| Crystal | Case | Functional | Remark | Result |
|---|---|---|---|---|
| the reaction MoO2Br2* → MoO2Br* + Br* on Si-terminated tetragonal MoSi2(112) precovered with 4.0 N(CH3)2 per nm² | 1.24 nm² cell | rev-vdW-DF2 | this method missed its lab check on clean surfaces' barriers; the surface itself rearranges; the saddle has no imaginary mode on a rigid slab | activation barrier from the adsorbed reactant 0.29 eV |
| reaction Cu(vtms)* → Cu* + vtms* on Al/Cu-terminated η2-CuAl(001) (axes b < c < a) | vtms: vinyltrimethylsilane, SiC5H12 | RPBE//rev-vdW-DF2 | DFT didn't follow the whole path | activation barrier from the adsorbed reactant 0.52 eV |
| transfer of one oxygen atom from HCOOH* to the surface, leaving CHOH*, on Ir(111) initially covered with 1.2 EtCp groups/nm² | simulation cell of 1.61 nm² in the surface plane | optB88-vdW//rev-vdW-DF2 | the same calculation in rev-vdW-DF2 missed its lab check on clean surfaces' barriers | activation barrier from the adsorbed reactant 0.75 eV; reverse activation barrier from the separately adsorbed products 0.54 eV |
| Ta(CH3O)5(NH3)* → Ta(CH3O)4(NH3)* + CH3O* on TaN(10-11) (ε phase, N-term.) | - | r2SCAN+rVV10//rev-vdW-DF2 | the same calculation in rev-vdW-DF2 missed its lab check; the barrier may be too low, as DFT didn't follow the whole path | activation barrier from the adsorbed reactant 0.03 eV |
| NH2(ads) → NH(ads) + H(ads) on Rh(211) with a preadsorbed NH density of 9.4 nm⁻² | simulation cell of 1.07 nm² in the surface plane | optB88-vdW//rev-vdW-DF2 | the same calculation in rev-vdW-DF2 missed its lab check on clean surfaces' barriers | activation barrier from the adsorbed reactant 1.72 eV; reverse activation barrier from the separately adsorbed products 0.82 eV; energy of the transition state less that on the clean surface, both relative to the gas 1.25 eV |
| reaction Ni(acac)2* → Ni(acac)* + acac* on Ni/Si-terminated NiSi(111) precovered with 2.6 Si per nm² | 1.54 nm² cell, acac: acetylacetonate | RPBE//rev-vdW-DF2 | DFT didn't follow the whole path; the reactant is unbound in this method, so this means little; the top lies below the separated reactants or products | activation barrier from the adsorbed reactant -0.09 eV |
| reaction Ru(EtCp)2* → Ru(cyclo[C(CH2CH3)CCHCHCH])(EtCp)* + H* on Ru(10-15) precovered with 5.9 O per nm² | simulation cell of 1.69 nm² in the surface plane | rev-vdW-DF2 | this method missed its lab check on clean surfaces' barriers; the layer rearranges into a higher form than its reference, and a lower one may exist; an adsorbate's ring lies on the surface, and has nearly left its metal; an adsorbed state may be short-lived; the search may have missed a lower arrangement of the layer | activation barrier from the adsorbed reactant 0.75 eV |
| CH3OH* → CH2OH* + H* on ethylbenzene-precovered Mo(321) (1.2 molecules/nm²) | 1.67 nm² cell, PhEt: ethylbenzene | RPBE//rev-vdW-DF2 | - | activation barrier from the adsorbed reactant 0.83 eV; reverse activation barrier from the separately adsorbed products 1.42 eV |
| dissociation of C2H6* into C2H5* and H* on the Si-terminated HfSi(210) surface (lattice parameters b < c < a) | - | r2SCAN+rVV10//rev-vdW-DF2 | the same calculation in rev-vdW-DF2 missed its lab check | activation barrier from the adsorbed reactant 1.16 eV; energy of the transition state relative to the gas-phase reactant 0.67 eV |
| CH3CH2CH3* → CH3CH2CH2* + H* on the Si-terminated Mo5Si3(110) surface | - | r2SCAN+rVV10//rev-vdW-DF2 | the same calculation in rev-vdW-DF2 missed its lab check | activation barrier from the adsorbed reactant 1.02 eV; energy of the transition state relative to the gas-phase reactant 0.67 eV |
| reaction Si(CH3)2(OC(CF3)(CHC(CF3)(O)))* → hfac* + Si(CH3)2* on Cu(111) | hfac: hexafluoroacetylacetonate | r2SCAN+rVV10//rev-vdW-DF2 | the same calculation in rev-vdW-DF2 missed its lab check | activation barrier from the adsorbed reactant 0.83 eV |
| dissociation of SiCl4* into SiCl3* and Cl* on the Si-terminated NbSi2(10-12) surface precovered with 13.7 Si atoms/nm² | simulation cell of 1.53 nm² in the surface plane | rev-vdW-DF2 | this method missed its lab check on clean surfaces' barriers; the layer has a lower arrangement that the search missed | activation barrier from the adsorbed reactant 0.36 eV; energy of the transition state relative to the gas-phase reactant -0.10 eV |